Calculated properties

- manganese–tantalum neutral-atom pair in isolation, sign convention: + for a positive Ta end, state: lowest found: scalar-relativistic r²SCAN dipole moment (0.3 Å apart) -0.30 D, dipole moment (0.35 Å apart) 0.96 D, dipole moment (0.4 Å apart) 0.16 D, dipole moment (0.45 Å apart) -2.29 D, dipole moment (0.5 Å apart) -1.21 D, dipole moment (0.6 Å apart) 0.35 D